W3Cr2MoN6 (R3) by PET-OMat-S (machine-learned potential) (remark: doubtful: the cell and its end members may not have kept one structure) -> energy of mixing from WMoN2 and WCrN2 in the R3 structure 4.560 meV/atom